First-principles data

| Crystal | Space group | Theory | 1D u$_{rms}$(Sn) at 298 K (r2SCAN) [Å] |
|---|---|---|---|
| Rh3Sn | P63/mmc | r2SCAN, harmonic | 0.0685 |
| Sn$_{2}$CuSb$_{3}$ | Cc, #9 | r2SCAN, harmonic | 0.1151 |
| kesterite-type CZTSe | - | r2SCAN, harmonic | 0.0983 |
| Cu3Sn | P63/mmc | r2SCAN, harmonic | 0.0861 |
| stannite copper cadmium tin sulfide | - | r2SCAN, harmonic | 0.0949 |
| Cu2HgSnTe4 | I-42m | r2SCAN, harmonic | 0.1113 |